{"formula": "Sc-Mg-Hf-Ag compound ScMgHfAg", "sg": "No. 99", "xc": "r2SCAN", "absolute value of eQV_zz/h at the magnesium nucleus [MHz]": 1.99, "highest-frequency Mg NQR line [MHz]": 0.597, "electric field gradient Vzz at Hf [×10²¹ V/m²]": 6.59, "asymmetry parameter of the electric field gradient at Hf": 0.00, "absolute value of eQV_zz/h at the hafnium nucleus [MHz]": 537, "highest-frequency Hf NQR line [MHz]": 115}